First-principles data

Task: estimate the r2SCAN result for CsAg₂Cl₂I in #11.
Answer: volume 33 Å³ per atom